Calculated properties

Pd [Fm-3m], H trapped at a vacancy, vacancies in equilibrium, under 1 bar of H2, if no compound forms; r²SCAN+rVV10 on rescaled r²SCAN geometries (remark: not checked against measurements; run without spin, though r2SCAN would give the crystal moments); log10 of the hydrogen solubility (atoms per host atom) at 100 °C -15.5; log10 of the hydrogen solubility (atoms per host atom) at 400 °C -9.7; log10 of the hydrogen solubility (atoms per host atom) at 800 °C -7.0
TaO(OH)$_2$-OTaO(OH)$_2$ + HF$_2$⁻ + NH$_4$⁺ reaction (aqueous, Ta-O cleavage, Ta$_2$O$_5$ cluster model), microsolvated by 3 additional H2O, c(preassociated etchant) = 1 mol/L, entering ligand first adds to the metal center; LC-ωPBE-D3(BJ)/SMD//B3LYP-D4 (remark: this method missed its lab check; no saddle was found, so a constrained structure stands in for it; in ωB97M-V/SMD it lies below a neighboring minimum, so is no barrier from that side; includes the metal's uptake of water; the metal may hold too few waters; forms with a further bridge, which can be much lower, were left out); ΔG(isolated reactants → Ta–O cleavage TS4) at 25 °C -95.9 kJ/mol
cubic AlSc [Pm$\bar{3}$m], chlorine trapped by the aluminum vacancy, 1 Al and 4 Sc around the Cl atom, energy to form the vacancy counted, Cl$_2$ gas as the Cl source, removed Al placed in a pure Al reservoir; r2SCAN meta-GGA (remark: not checked against measurements); E$_{sol}$ (no ZPE) 0.19 eV; zero-point-corrected energy of solution ΔE$_{sol}$ 0.22 eV
the Si adatom on Si/Ti-terminated C49 TiSi2(001), ideal cut; RPBE + transition-state theory with r²SCAN vibrations (remark: the same calculation in r2SCAN missed its lab check on pure metals' adatoms; this ideal face wouldn't be stable in equilibrium); log10 D$_{defect}$ (cm²/s) at 300 °C, ⊥ [100] -14.0
CHCHCCH(ads) → CHCCH(ads) + CH(ads) on hexagonal MoSi$_2$(10$\bar{1}$1) (Si termination); harmonic transition-state theory on RPBE//rev-vdW-DF2; log10 of the forward rate coefficient in s⁻¹ at 200 °C -1.4; log10 of the forward rate coefficient in s⁻¹ at 300 °C 1.2; log10 of the forward rate coefficient in s⁻¹ at 400 °C 3.0; log₁₀(k_−1/s⁻¹), reverse step, per site with θ = 1 for each reacting adsorbate, T = 300 °C 0.9
NO on the Si-terminated (111) surface of CoSi$_2$; r²SCAN+rVV10//rev-vdW-DF2 (remark: the same calculation in rev-vdW-DF2 missed its lab check); chemisorption or physisorption energy (negative if bound) -1.70 eV; formation energy referenced to gas-phase NH$_3$, H$_2$O and H$_2$ 2.76 eV
OH-terminated amorphous SiO$_2$ (4.1 OH nm⁻²), surface O atom (bonded to Si, and to Hf of the adsorbate; accepting an H bond from O; 0.1 Å below the adsorbate-free surface's top heavy atom) beside reacted Hf(NEt2)4 (turned into C16H41HfN4 (with H from the slab, on O)), adsorption density 0.34 nm⁻²; PBEsol ΔSCF on r²SCAN+rVV10 geometries (remark: its lab check passed, but had no case like this; one small patch, and a learned potential made the glass; the surface is metastable, as it has a lower form; other products may be lower); O 1s BE (vs. E$_{vac}$ of the adsorbate-free surface, one-point calibration to experiment) 536.38 eV; O 1s binding energy shift relative to the substrate peak -1.78 eV
β-Si3N4(0001) with 6.0 NH2 and 6.0 NH per nm², reaction N-H* + WCl5 → N-WCl4* + HCl (first ligand exchange), 1.50 nm² cell; RPBE//r²SCAN+rVV10 (remark: not checked against measurements); ΔE$_{ads}$ before reaction (negative if bound) -0.04 eV; reaction energy from separated reactants to adsorbed products, before desorption 0.62 eV
H transfer from H$_2$O* to iPr-amd* to form HiPr-amd* and OH* on Co(0001), HiPr-amd: N,N'-diisopropylacetamidine, iPr-amd: N,N'-diisopropylacetamidinate; r²SCAN+rVV10//rev-vdW-DF2 (remark: not checked against measurements); ΔE$_r$ (each adsorbed species calculated separately) -0.29 eV
ion-pair production in the gas phase (e + HfF$_3$Cl → HfF$_2$Cl⁺ + F⁻ + e); CCSD(T)//ωB97X-D3(BJ) (remark: not checked against measurements); 0 K thermochemical threshold energy 11.54 eV
CH$_3$CCH_ads on molybdenum (110); optB88-vdW//rev-vdW-DF2 (remark: the same calculation in rev-vdW-DF2 missed its lab check on binding energies); adsorption free energy in the harmonic approximation at 200 °C and 10 Pa -2.58 eV; adsorption free energy in the harmonic approximation at 300 °C and 10 Pa -2.31 eV; adsorption free energy in the harmonic approximation at 400 °C and 10 Pa -2.04 eV
gaseous AlCl(OH2)⁻, doublet, in loosely held pieces, anion of: aquachloroaluminium; ωB97X-D3(BJ); Al Hirshfeld charge -0.42 e; Cl Hirshfeld charge -0.41 e; Al Hirshfeld spin population 0.83; Cl Hirshfeld spin population 0.06
excess oxygen atom in a-Ti$_{37}$Al$_{27}$C$_{36}$, mean across supercells, quantum tunneling not included; PBEsol + harmonic transition-state theory on rescaled r²SCAN geometries and vibrations (remark: not checked against measurements; the glass itself settled at a site, which makes this unsure; a site's energy may be too low, if the glass itself settled; a most stable site has a host atom moved to another place, and a lower one may have been missed; for H in metallic glasses such barriers are mostly above the measured ones; a learned potential made the glass; may be off by several orders of magnitude); common logarithm of the diffusion coefficient D (m² s⁻¹) at 25 °C -30.4; common logarithm of the diffusion coefficient D (m² s⁻¹) at 100 °C -25.7; common logarithm of the diffusion coefficient D (m² s⁻¹) at 400 °C -17.2
cubic Ir [Fm$\bar{3}$m], substrate-free layer, 0.95 nm thick, parallel to the (110) plane, 7 monolayers; PBEsol on rescaled r²SCAN geometries (remark: not checked against measurements); formation energy per atom relative to the parent bulk crystal at 0 K 0.621 eV per atom; excess energy normalized by the nominal surface area at 0 K 3.35 J/m2
orthorhombic Ni$_2$Si [Pnma], single Si self-diffusion hop by the vacancy mechanism, d = 3.2 Å, Δ(x, y, z) = (0.42, -0.5, -0.23) in fractional coordinates; r²SCAN + a wind-force scattering model (remark: this method missed its lab check; its sign is often wrong in transition metals); electron-wind coefficient K = Z*$_{wind}$ ρ for current along the jump (negative for a push along the electron flow) 44 μΩ cm; electron-wind parameter K (Z*$_w$ ρ) for I ∥ a, counted negative when the wind drives the atom along the electron flow 100 μΩ cm; wind effective valence–resistivity product K for current parallel to b (negative for momentum transfer that pushes the atom along the electron flow) -44 μΩ cm; electromigration wind coefficient K, ρ × Z*$_{wind}$, with j ∥ c (negative = force in the direction of electron flow) 70 μΩ cm
aqueous speciation reaction [Zr(OH)$_4$(H$_2$O)$_2$] + NH$_3$ = [Zr(NH$_3$)(OH)$_4$(H$_2$O)] + H$_2$O; r²SCAN-D4/SMD//B3LYP-D4 with 12 explicit outer waters (remark: not checked against measurements, and ωB97M-V/SMD's mean absolute error on binding constants is 1.8 log units); log_10 K (25 °C) 0.9
antipolar orthorhombic (Pbca) ZrO2 with Ge on 6.25% of the cation sites, clamped to the polar phase's (001) plane at -2% biaxial strain, in its own lowest orientation, one quasi-random Zr30Ge2O64 cell; DFT-LDA (remark: not checked against measurements); theoretical VBM–CBM gap (counting any defect levels) 3.35 eV
O-atom loss on electron ionization of gaseous S(O)H (products: SH⁺ + O + 2 e⁻); B2GP-PLYP-D3(BJ)//ωB97X-D3(BJ) (remark: not checked against measurements); 0 K thermochemical threshold energy 14.38 eV
interstitial N in a stack of orthorhombic Hf0.5Zr0.5O2 between TiN(111) electrodes with 5.6 more O per nm², 1.4 Å from the terminating plane of the electrode at interface 2, density per area 6.3×10¹³ cm⁻²; LAK (remark: one site in one model; the defect moves or rebonds away from this site; the oxide holds a little charge at the Fermi level; only its sign was checked against measurements); ΔΦ$_e$, positive for increasing effective work function 0.32 eV
amorphous Ta2O5, reaction Ta-O + NH3 → Ta-NH2 + H-O of one molecule with one Ta-O bond, at one 2.07 Å bond picked as typical, with the attacked Ta bonded to 6 O, and the leaving O to 3 Ta at angles of 106° and 106° to the bond; PBE0-D3(BJ) on r²SCAN+rVV10 geometries (remark: a learned potential made the glass; the attacked bond doesn't fully break); theoretical E$_g$(Γ) of the product cell 5.49 eV
gaseous Ga(O2CH)2, name: bis(formato)gallium; ωB97M-V//ωB97X-D3(BJ) (remark: not checked against measurements); IP_vert 8.67 eV; adiabatic ionisation energy 7.09 eV; vertical electron affinity 1.56 eV; adiabatic electron affinity (rearranged anion) 2.69 eV; vertical detachment energy (VDE) of the structurally rearranged anion 3.80 eV
Hf$_{0.5}$Zr$_{0.5}$O$_2$ (polar orthorhombic Pca2₁) doped with Ga on 6.25% of the cation sublattice and charge-balanced by vacancies on 1.56% of O sites, (001)-oriented film at -1% biaxial strain, single Hf$_{15}$Zr$_{15}$Ga$_2$O$_{63}$ special quasirandom structure, lowest unconstrained polarization-switching path found for 32 formula units; r²SCAN+rVV10; V$_{TS}$ per cation 32.96 Å³; theoretical VBM–CBM gap (at the transition state) 4.01 eV
Ga$_2$O$_3$ in the amorphous state, H atom (of a hydroxyl; nearest O at 0.968 and 2.42 Å; its O has Ga at 1.92 Å (which has 4 O), Ga at 1.93 Å (5 O)) at interstitial H (charge +1; as a hydroxyl; nearest metals Ga at 2.5 Å, Ga at 2.6 Å, Ga at 2.9 Å, Ga at 3.0 Å and Ga at 3.3 Å); r2SCAN meta-GGA (remark: such values missed their lab check, which had only other elements; a learned potential made the glass); ²H quadrupole coupling constant C_Q 0.289 MHz; quadrupole asymmetry parameter η 0.07
dissociative electron attachment to gas-phase SiH$_2$FCl yielding SiHFCl⁻ + H; ωB97M-V//ωB97X-D3(BJ) (remark: not checked against measurements); 0 K thermochemical threshold energy 1.84 eV
cubic Nb [Im$\bar{3}$m], vacancy-mediated W diffusion, replacing niobium, with a niobium-site vacancy as its partner; optB86b-vdW on r²SCAN geometries (remark: the same calculation in r2SCAN missed its lab check on differences between solutes); activation energy of diffusion with equilibrium vacancies 4.10 eV; activation energy of diffusion at a fixed vacancy concentration 1.30 eV
diamond cubic Si [Fd-3m], interstitial Os, charge +1, spin 1/2, about D2d symmetry, nucleus: Si with 4 Si at 2.36 to 2.40 Å and 1 Os at 2.71 Å, 2.71 Å from the atom with the most spin, mean of 4 alike; HSE06 hybrid DFT (remark: sensitive to the k-mesh; the isotropic part lacks core polarization); isotropic hyperfine interaction with the ²⁹Si nucleus 4.15 MHz; b(²⁹Si) (A∥ = a + 2b) 0.39 MHz
rutile SnO$_2$, vacancy on the O sublattice, direction-averaged value for charge-neutral defects; PBEsol (partly with r²SCAN force constants) + T-matrix and Boltzmann transport (remark: the same calculation in r2SCAN missed its lab check; a lower structure may have been missed; this charge state may not be the stable one); defect density threshold for 10% suppression of κ$_{ph}$ at T = 300 K 8.6e+18 per cm³; defect density threshold for 50% suppression of κ$_{ph}$ at T = 300 K 1.5e+20 per cm³
SiBr$_4$ on the Si-terminated (10$\bar{1}$2) surface of TaSi$_2$; rev-vdW-DF2; longest Br-Si bond length in the adsorbate 2.22 Å
single-atom Sn adsorbate on free-standing puckered SnS monolayer; rev-vdW-DF2 (remark: such values missed their lab check); (+2/+1) level relative to the valence band maximum 0.53 eV; (+2/+1) level's depth below the conduction band minimum 0.97 eV; defect level ε(+2/+1) with respect to the vacuum level -4.26 eV; (+1/0) level relative to the valence band maximum 0.72 eV; donor ionization energy (+1/0) 0.79 eV; defect level ε(+1/0) with respect to the vacuum level -4.07 eV
an O vacancy in amorphous Ga-Zn oxide (Ga:Zn = 2:1), 168-atom sample no. 7; HSE06 (relaxed in HSE06) + transition-state theory with r²SCAN prefactors (remark: a learned potential made the glass; not checked against measurements; corrected for the glass's own relaxation); log10(D [cm²/s]) (q = +2, T = 100 °C) -25.0; log10(D [cm²/s]) (q = +2, T = 200 °C) -20.0; log10(D [cm²/s]) (q = +2, T = 300 °C) -16.7; log10(D [cm²/s]) (q = +2, T = 400 °C) -14.5
single Mo adatom on the Cu(100) surface whose outermost layer is one-quarter Mn; DFT (PBEsol) (remark: functionals disagree on its spin; the added element's arrangement is assumed); energy change when the adatom swaps with a surface atom -0.249 eV
an adlayer of atomic Cl on W(110), 1.14 nm² cell; rev-vdW-DF2 (remark: at best metastable in rev-vdW-DF2; lies above a mixture of thinner and denser layers in rev-vdW-DF2); E$_{form}$ per adsorbate (mean, 13.2 nm⁻², Cl$_2$(g) reference) -1.83 eV